Formula & Space group & observed & Method & Remark & E_form [eV atom⁻¹] \\
\hline
Nb2Mo2S3Se5 & P3m1 & - & PBE+D3(BJ) & - & -0.87 \\
Rb2PbSnCl6 & P4/mmm & - & revPBE+D3(BJ) & - & -1.60 \\
rhombohedral LiVO2 & R3m, #160 & - & DFT-PBEsol & doubtful: it includes the strain energy of another functional's geometry & -2.28 \\
trigonal Cd3Zn3Se2Te4 & P3m1, #156 & - & PET-MAD-S 1.6 (machine-learned potential) & - & -0.63 \\
trigonal Cu4Cl3Br & P3m1, #156 & - & PET-MAD-S 1.6 (machine-learned potential) & - & -0.52 \\
orthorhombic InB3N4 & Amm2, #38 & - & MACE-MPA-0 (machine-learned potential) & doubtful: it includes the strain energy of another functional's geometry & -0.16 \\
cubic perovskite BaTiO3 & - & BaTiO3 (P4mm): formation enthalpy -1659.8 kJ/mol (298 K) & DFT-PBE & - & -3.09 \\
tetragonal WSiC2 & I-42d, #122 & - & DFT-PBEsol & - & 0.44 \\
trigonal CdZnSSe & P3m1, #156 & - & PET-OMat-S (machine-learned potential) & - & -0.66 \\
cubic Pb3GeSe4 & Pm-3m, #221 & - & DFT-PBE & doubtful: it includes the strain energy of another functional's geometry & -0.41 \\
tetragonal MgSnTe2 & P4/mmm, #123 & - & DFT-PBE & - & -0.51 \\
cubic BaSrHf2O6 & Fm-3m, #225 & - & PW91 & - & -3.59 \\
monoclinic Ge2GaSb3Te4Se4 & Cm, #8 & - & DFT-PBEsol & - & -0.09 \\
trigonal Al3PAsSb & P3m1, #156 & - & DFT-PBEsol & - & -0.32 \\
monoclinic BaHf2O5 & C2/m, #12 & - & SevenNet-0+D3(BJ) (machine-learned potential) & - & -3.48 \\
VNbCN & P-6m2 & - & DFT-PBE & - & -0.69 \\